Compound  Case  Theory  Remark  Result
native copper oxide modeled as Cu2O(100) with 5.6 bridging OH nm⁻²  reaction HfI4 → HfI3* + I* (with one of the surface's OH pulled off it and onto the Hf in the product's settled form), 1.43 nm² cell, gas at 10 Pa  transition-state theory on rev-vdW-DF2//r2SCAN+rVV10  this method missed its lab check on sticking probabilities; a lower path may exist; the saddle covers only part of the step  log10 of the reverse rate constant in s⁻¹ (250 °C) 0.1; log10 of the reaction probability per collision (250 °C) 0.0
non-crystalline SiO2 with an areal fluorine density of 4.1 atoms nm⁻²  reaction RuO4 → RuO4 (which only trades O with the surface, and is left with no bond to it), 1.45 nm² cell, gas at 10 Pa  transition-state theory on optB88-vdW//r2SCAN+rVV10  r2SCAN+rVV10 missed its lab check on sticking probabilities; a product has no bond to the surface, and might desorb; one patch of a glass that a learned potential made; other bonds change too; the slab has a lower form; with estimated vibrations  log10 of the reverse rate constant in s⁻¹ (250 °C) -7.9